Computed values

| Crystal | Case | Method | Remark | Initial-state O 1s binding-energy shift (relative to its element's mean in the defect-free film) [eV] | Initial-state O 1s binding-energy shift (relative to the same atom without the defect) [eV] |
|---|---|---|---|---|---|
| amorphous In-Ga oxide (In:Ga = 3:1) | O atom (bonded to 3 In; 3.16 Å from the defect) at an O vacancy (charge +2; the missing O was bonded to 4 In; nearest metals In at 2.3 Å, In at 2.3 Å, In at 2.5 Å, In at 3.0 Å and In at 3.2 Å) | DFT (r2SCAN) | not checked against measurements; a learned potential made the glass; includes a lasting rearrangement of the glass; without the cell's charged background, about 0.2 eV higher per unit of positive charge; with the core hole its sign may differ | -0.36 | -0.14 |
| amorphous InGaZnO4 of low density (5.24 g/cm³) | O atom (bonded to 2 In and 2 Zn; 3.78 Å from the defect) at an O vacancy holding one H (charge -1; as H on metal; the missing O was bonded to 1 In and 2 Zn; nearest metals In at 1.7 Å, Zn at 1.8 Å, Zn at 1.9 Å, Zn at 2.5 Å and Zn at 3.2 Å) | DFT (r2SCAN) | not checked against measurements; a learned potential made the glass; metals trap two of the electrons, and in HSE06 such forms are almost never as stable as charge +1; without the cell's charged background, about 0.2 eV higher per unit of positive charge; with the core hole its sign may differ | -0.58 | -0.13 |